r2SCAN+rVV10 gives the band of the rock of CH3 bonded to Al (the higher in wavenumber of 2 such; 3 modes per cell) at the reacting site after the step O-SiMe3* + [AlMe2(OiPr)]2 → O-Al2Me3(OiPr)2* + SiMe4 (earlier: SiMe3(NMe2) binds at O-H and loses NMe2 as HNMe2) on α-cristobalite SiO2(101) with 4.9 single silanols per nm² (1.6 nm² cell) (remark: such values missed their lab check in r2SCAN+rVV10; the product may have lower forms; less sure, as it couples to atoms that were held) a harmonic freq. (intensity-weighted avg.) of 734 cm-1.